Computed values

otherwise H-covered Si(110), cell's unreacted Si-H bonds (8, held in place) around the step PH3(g) → PH2* + H* (at two bonded surface atoms (bare Si and bare Si)), 1.3 nm² cell by PBEsol Born charges (remark: not checked against measurements; the product may have lower forms; rough, from few k-points) → integrated molar absorption coefficient summed over their IR stretching bands (after the step, field normal to the surface) 50 km/mol
Q³ α-cristobalite SiO$_2$(101) surface (4.9 SiOH nm⁻²), cell's unreacted O-H bonds (5, held in place) around the step O-Hf(C5H5)(NMe2)2* → O-HfH(C5H5)(NMe2)* + MeN=CH2 (earlier: HfCp(NMe2)3 binds at O-H and loses NMe2 as HNMe2), cell area 1.6 nm² by PBEsol Born charges (remark: not checked against measurements; the product may have lower forms; rough, from few k-points) → integrated molar absorption coefficient summed over their IR stretching bands (after the step, field normal to the surface) 24 km/mol